| Crystal | System | Method | Remark | IR intensity per cell from the dynamic dipole normal to the surface [km/mol] |
|---|---|---|---|---|
| α-cristobalite SiO2(101) slab bearing 4.9 single silanols (≡Si-OH) per square nanometer of surface | band of the O-H stretch of weakly hydrogen-bonded OH bonded to Si (the higher in wavenumber of 2 such; 3 modes per cell) at the reacting site before the step O-H* + MoOCl4 → O-MoOCl3* + HCl, in-plane cell area of 1.6 nm² | PBEsol | not checked against measurements | 3.2 |